At the B3LYP-D4/C-PCM level, the aqueous Sn–O cleavage intermediate of SnF3-OSn(OH)3 (cluster model for SnO2) with HF as the attacking reagent (3 further explicit waters, etchant at 1 mol/L, a path on which the metal first binds the new group; at this point: with the bond whole and a new group other than water on the metal) shows a Sn–O distance to the leaving group of 2.094 angstrom.